{"compound": "YCu₃Ga₂", "space_group": "No. 65", "method": "r2SCAN", "lattice constant a [Å]": 5.190, "lattice constant b [Å]": 8.727, "lattice constant c [Å]": 4.094}
{"compound": "CuCd₆InO₈", "space_group": "No. 111", "method": "PBEsol", "lattice constant a [Å]": 5.023, "lattice constant c [Å]": 9.812}